Mo3Rh4Co (Cmm2) by PBEsol → volume per atom 13.8 Å^3/atom
Ca2SiTe4 (Imma), Imma order with 46% unlike pairs by r2SCAN (remark: doubtful: it includes the strain energy of another functional's geometry) → ΔE relative to the Cmmm configuration 170.3 meV atom⁻¹
orthorhombic Sn2GeSi5 (Imm2, no. 44) by LDA (remark: doubtful: it includes the strain energy of another functional's geometry) → formation energy per atom 0.13 eV per atom
LiCe2OsO6 (P21/c) by SevenNet-0 (machine-learned potential) → B_0 100 GPa